Computed values

Calculations on Nb5Al in Cmmm with r²SCAN-L yield a density of states within about 0.2 eV of the Fermi level of 0.911 states/eV per atom. With PBEsol, we obtain for BaNbCuAs2 in I-4m2 a density of states within about 0.2 eV of the Fermi level of 0.741 states/eV per atom, a shear modulus (Hill average) of 32.70 GPa, a Young's modulus (Hill average) of 84.93 GPa, an elastic constant C11 of 110.9 GPa, an elastic constant C12 of 64.52 GPa and an elastic constant C13 of 49.25 GPa. Calculations on tetragonal MnZnGe in P4/nmm with PBEsol (remark: not the ground state) yield a density of states within about 0.2 eV of the Fermi level of 0.576 states/eV per atom, a spin polarisation near the Fermi level of -15.42 % and a largest spin moment on one atom of 1.988 μB. Calculations on tetragonal ZrAuAl2 in P4/mmm with PBEsol yield a density of states within about 0.2 eV of the Fermi level of 0.397 states/eV per atom, a mean Fermi velocity of 6.091 10⁵ m/s, a shear modulus (Hill average) of 68.36 GPa, a Young's modulus (Hill average) of 174.3 GPa, an elastic constant C11 of 208.5 GPa and an elastic constant C12 of 101.5 GPa. Calculations on Au5Ag in Cmmm (-1% uniaxial strain along [010]) with PBEsol yield a density of states within about 0.2 eV of the Fermi level of 0.285 states/eV per atom, an energy relative to the unstrained cell of 0.348 meV/atom and a uniaxial stress, positive in tension of -0.490 GPa. Calculations on SrPdCd4 in P-6m2 (on the lattice of SrPdAg4) with HISS+SOC yield a density of states within about 0.2 eV of the Fermi level of 0.418 states/eV per atom. Calculations on hexagonal Mg3PtAl3Ge2 in P-62m with HISS yield a density of states within about 0.2 eV of the Fermi level of 0.158 states/eV per atom. With r²SCAN+SOC, we obtain for orthorhombic Nb3Mo5 in Fmmm a density of states within about 0.2 eV of the Fermi level of 0.474 states/eV per atom.